DFT results

At the r2SCAN+rVV10 level, F-terminated rutile GeO<sub>2</sub>(110) (terminal fluorine 5.6 nm⁻², bridging fluorine 5.6 nm⁻²) with HF then adsorbed at a coverage of 3.7 nm⁻² (1.07 nm² surface cell) (remark: a rebuilt layer, which a real surface needn't reach; sensitive to the slab's thickness) shows a mean Bader charge before the modification, lifted surface O bonded to 1 H of the added atoms of -1.31 e, a mean net Bader charge after modification, lifted surface O atoms bonded to 1 added H atoms of -1.25 e, a d<sub>avg</sub> of uncleaved oxygen–germanium back bonds before the surface is modified (surface O subsequently raised and coordinated by 1 added H) of 1.837 Å and a mean d(O–Ge) of intact back bonds after modification (lifted surface O bearing 1 added H) of 1.926 Å.

At the r2SCAN+rVV10 level, the H-capped Ge(100)-(2×1) dimer surface, one H per dimer atom, after F substitution of 6.3 H per square nanometre (1.28 nm² surface cell) shows an average Bader charge, before surface modification, on surface Ge atoms that receive 1 added F of 0.31 e, a mean Bader charge of surface Ge bonded to 1 added F, after modification of 0.72 e, an initial mean bond distance to back-bonded Ge neighbours, intact bonds, for surface Ge that takes up 1 added F of 2.463 Å and an avg. Ge-Ge back bond length, modified surface, intact bonds, surface Ge with 1 added F of 2.470 Å.